DFT results

Task: estimate the HSE result for In2LuAlSe4S2 (No. 1) (remark: doubtful: it includes the strain energy of another functional's geometry).
Answer: formation energy referenced to the R3 phases of In2LuAlS6 and In2LuAlSe6 8.311 meV/atom